Calculated properties

When GeBiTe3 (P-31m, trigonal) is calculated with r²SCAN+D3(BJ), the volume per atom is 34 Å3/atom.
When SrInAlF6 (P312, trigonal) is calculated with DD-r²SCANH, the theoretical smallest valence-to-conduction band gap at the same k-point is 7.050 eV.
We ran DFT (PBEsol) on GdCu2Al3 (P6/mmm, hexagonal) and found that its polycrystalline transverse sound velocity is 3.432 km s⁻¹ and its Debye temperature (elastic) is 445.0 K.
When ZrSiC2 (P3m1, trigonal) is calculated with revTPSS, the direction-averaged hole mass m_h (harmonic mean) is 0.282 m₀.